Formula  Space group  System  Method  Remark  Result
Rb2PdI2Br4  I4/mmm  neutral rubidium vacancy defect, 36-atom cell, μi = μi(pure element)  AM05  doubtful: it includes the strain energy of another functional's geometry  defect formation energy 4.01 eV
YLuNi2In4  Amm2  -  DFT (PBEsol)  -  polycrystalline longitudinal elastic wave velocity v$_l$ 4.177 km/s; polycrystalline shear wave velocity 2.265 km/s; Debye temperature from elastic wave velocities 278.4 K
ZrNi4Ga  F-43m  neutral Ga-on-Zr antisite, 24-atom cell, from the pure elements  HSE06 hybrid DFT  doubtful: it includes the strain energy of another functional's geometry  defect formation energy 1.62 eV
monoclinic Lu$_2$Ge$_2$O$_7$  C2/m  neutral vacant Lu site (VLu), 33 atoms/cell  r2SCAN+rVV10  -  calculated widest gap in the density of states around E$_F$ 3.372 eV; calculated HOMO-LUMO gap 0.000 eV
cubic NaCrF$_6$  Fm$\bar{3}$m  Sr dopant on a Na site (SrNa), on 1 of 4 sublattice sites  v2-sregTM  -  spin polarization near E$_F$ 100 %; total spin moment per cell 5 Bohr magnetons; max. atomic spin moment m$_s$ 1.287 Bohr magnetons
spinel Ni$_2$GeO$_4$  -  Nb dopant on a Ge site (NbGe), on 1 of 4 sublattice sites  SOGGA11  -  calculated widest gap in the density of states around E$_F$ 0.593 eV; calculated HOMO-LUMO gap 0.000 eV
tetragonal Mn$_3$Fe (100) surface  I4/mmm  3.5-Å-thick slab  DFT (PBEsol)  doubtful  average nearest-neighbor distance 2.386 Å; slab thickness between the outermost nuclei 4.344 Å; minimum atomic pair distance r$_{min}$ 2.337 Å
Sr4Ir2Cd3In  Cm  -  optB88-vdW  -  near-Fermi-level density of states (DOS, window half-width ≈ 0.4 eV) 0.580 states/eV per atom